First-principles data

Te substituting for Br in K2PtBr4 (P4/mmm) (1 in 16) was studied in PBEsol (remark: doubtful: the result may have an error that comes from the set-up or the analysis), where its largest on-site spin moment equals 0.303 Bohr magnetons. Within r2SCAN, a neutral interstitial Li atom in LaOH (#216) (24-atom simulation cell) is found to have a largest on-site spin moment of 0.087 Bohr magnetons.